r2SCAN+rVV10 gives the (311) facet of Sc-Ru-Ag compound Sc2RuAg [Fm-3m] a work function of 3.51 eV.

DFT-r2SCAN predicts that the (210) facet of Zr-Co-In compound Zr2Co2In [P4/mbm] has a work function of 3.62 eV.

DFT-r2SCAN gives the Zr3GeN(132) surface [Cmcm] a work function of 3.52 eV.

RPBE gives the L12 Cu3Ag(110) surface a work function of 4.26 eV.

DFT (LDA) predicts that the (001) facet of thorium tungsten silicide (ThWSi2) [Pnma] has a work function of 4.14 eV.

DFT-r2SCAN predicts that the (101) facet of Fe-Ir compound Fe5Ir [Cmmm] has a work function of 3.95 eV.

DFT-r2SCAN gives the B20 RhSi(100) surface a work function of 4.55 eV.

DFT-r2SCAN gives the (100) facet of hafnium cobalt antimonide (Hf5CoSb2) [I4/mcm] a work function of 4.21 eV.